tetragonal CoGaAlS4 (P4122, tetragonal) was studied in r2SCAN shifted to the HSE06 gap, where its calculated absorption onset relative to the band gap equals 0.01 eV, its direct optical absorption onset E_onset at 10 μm⁻¹ equals 2.41 eV, its optical absorption coefficient for vertical transitions at a wavelength of 589 nm equals 0.00 per μm and its ideal solar conversion efficiency of a 0.5 micron thick PV cell without phonon-assisted absorption equals 16.6 %.
rhombohedral Cd4ZnTe5 (R3m, rhombohedral) was studied in r2SCAN+rVV10 shifted to the HSE06 gap, where its calculated absorption onset relative to the band gap equals 0.08 eV, its direct optical absorption onset E_onset at 10 μm⁻¹ equals 2.84 eV, its optical absorption coefficient for vertical transitions at a wavelength of 589 nm equals 3.9 per μm and its ideal solar conversion efficiency of a 0.5 micron thick PV cell without phonon-assisted absorption equals 28.0 %.
Within r2SCAN+rVV10 shifted to the HSE06 gap, orthorhombic La2AgGaSe5 (Cmc21, orthorhombic) is found to have a calculated absorption onset relative to the band gap of 0.19 eV, a direct optical absorption onset E_onset at 10 μm⁻¹ of 2.60 eV, an optical absorption coefficient for vertical transitions at a wavelength of 589 nm of 3.9 per μm and an ideal solar conversion efficiency of a 0.5 micron thick PV cell without phonon-assisted absorption of 24.0 %.
Cs2Sb4S7 (P21/c) was studied in r2SCAN+rVV10 shifted to the HSE06 gap, where its calculated absorption onset relative to the band gap equals 0.22 eV, its direct optical absorption onset E_onset at 10 μm⁻¹ equals 2.72 eV, its optical absorption coefficient for vertical transitions at a wavelength of 589 nm equals 0.00 per μm and its ideal solar conversion efficiency of a 0.5 micron thick PV cell without phonon-assisted absorption equals 11.8 %.
Within r2SCAN shifted to the HSE06 gap, Ba2RhNpS6 (C2/m) is found to have a calculated absorption onset relative to the band gap of 0.15 eV, a direct optical absorption onset E_onset at 10 μm⁻¹ of 1.61 eV, an optical absorption coefficient for vertical transitions at a wavelength of 589 nm of 17 per μm and an ideal solar conversion efficiency of a 0.5 micron thick PV cell without phonon-assisted absorption of 27.7 %.
Tl4GeSe4 (C2/c) was studied in r2SCAN+rVV10 shifted to the HSE06 gap, where its calculated absorption onset relative to the band gap equals 0.37 eV, its direct optical absorption onset E_onset at 10 μm⁻¹ equals 2.16 eV, its optical absorption coefficient for vertical transitions at a wavelength of 589 nm equals 6.4 per μm and its ideal solar conversion efficiency of a 0.5 micron thick PV cell without phonon-assisted absorption equals 21.5 %.
Within r2SCAN shifted to the HSE06 gap, orthorhombic BaCu6Ge2S8 (Pbcm, orthorhombic) is found to have a calculated absorption onset relative to the band gap of 0.04 eV, a direct optical absorption onset E_onset at 10 μm⁻¹ of 2.78 eV, an optical absorption coefficient for vertical transitions at a wavelength of 589 nm of 0.46 per μm and an ideal solar conversion efficiency of a 0.5 micron thick PV cell without phonon-assisted absorption of 19.4 %.
Within r2SCAN+rVV10 shifted to the HSE06 gap, tetragonal ZnInGaTe4 (I-4, tetragonal) is found to have a calculated absorption onset relative to the band gap of 0.08 eV, a direct optical absorption onset E_onset at 10 μm⁻¹ of 2.54 eV, an optical absorption coefficient for vertical transitions at a wavelength of 589 nm of 2.1 per μm and an ideal solar conversion efficiency of a 0.5 micron thick PV cell without phonon-assisted absorption of 23.1 %.
CsUOSe2 (P21/m) was studied in r2SCAN+rVV10 shifted to the HSE06 gap, where its calculated absorption onset relative to the band gap equals 0.21 eV, its direct optical absorption onset E_onset at 10 μm⁻¹ equals 3.62 eV, its optical absorption coefficient for vertical transitions at a wavelength of 589 nm equals 0.00 per μm and its ideal solar conversion efficiency of a 0.5 micron thick PV cell without phonon-assisted absorption equals 3.8 %.
monoclinic BaAu2GeTe2S2 (C2, monoclinic) was studied in r2SCAN+rVV10 shifted to the HSE06 gap, where its calculated absorption onset relative to the band gap equals 0.22 eV, its direct optical absorption onset E_onset at 10 μm⁻¹ equals 2.18 eV, its optical absorption coefficient for vertical transitions at a wavelength of 589 nm equals 9.1 per μm and its ideal solar conversion efficiency of a 0.5 micron thick PV cell without phonon-assisted absorption equals 26.4 %.
Within r2SCAN+rVV10 shifted to the HSE06 gap, VTe4 (P4/mcc) is found to have a calculated absorption onset relative to the band gap of 0.40 eV, a direct optical absorption onset E_onset at 10 μm⁻¹ of 0.65 eV, an optical absorption coefficient for vertical transitions at a wavelength of 589 nm of 59 per μm and an ideal solar conversion efficiency of a 0.5 micron thick PV cell without phonon-assisted absorption of 2.3 %.
Within r2SCAN+rVV10 shifted to the HSE06 gap, trigonal Cs3Li2PuCl9 (P-3m1, trigonal) is found to have a calculated absorption onset relative to the band gap of 0.47 eV, a direct optical absorption onset E_onset at 10 μm⁻¹ of 4.72 eV, an optical absorption coefficient for vertical transitions at a wavelength of 589 nm of 0.18 per μm and an ideal solar conversion efficiency of a 0.5 micron thick PV cell without phonon-assisted absorption of 11.8 %.
Within r2SCAN+rVV10 shifted to the HSE06 gap, orthorhombic Rb2Mg3GeP4 (C222, orthorhombic) is found to have a calculated absorption onset relative to the band gap of 0.46 eV, a direct optical absorption onset E_onset at 10 μm⁻¹ of 2.38 eV, an optical absorption coefficient for vertical transitions at a wavelength of 589 nm of 1.1 per μm and an ideal solar conversion efficiency of a 0.5 micron thick PV cell without phonon-assisted absorption of 15.4 %.
monoclinic K2TcI2Br4 (C2/m, monoclinic) was studied in r2SCAN+rVV10 shifted to the HSE06 gap, where its calculated absorption onset relative to the band gap equals 0.06 eV, its direct optical absorption onset E_onset at 10 μm⁻¹ equals 2.48 eV, its optical absorption coefficient for vertical transitions at a wavelength of 589 nm equals 0.00 per μm and its ideal solar conversion efficiency of a 0.5 micron thick PV cell without phonon-assisted absorption equals 14.2 %.
monoclinic ErTm5N6 (C2/m, monoclinic) was studied in r2SCAN shifted to the HSE06 gap (remark: 4f levels left out), where its calculated absorption onset relative to the band gap equals 0.55 eV, its direct optical absorption onset E_onset at 10 μm⁻¹ equals 1.63 eV, its optical absorption coefficient for vertical transitions at a wavelength of 589 nm equals 19 per μm and its ideal solar conversion efficiency of a 0.5 micron thick PV cell without phonon-assisted absorption equals 17.4 %.
Within r2SCAN+rVV10 shifted to the HSE06 gap, C20H20I3N4O2Re (P-1) is found to have a calculated absorption onset relative to the band gap of 0.06 eV, a direct optical absorption onset E_onset at 10 μm⁻¹ of 3.28 eV, an optical absorption coefficient for vertical transitions at a wavelength of 589 nm of 0.00 per μm and an ideal solar conversion efficiency of a 0.5 micron thick PV cell without phonon-assisted absorption of 4.8 %.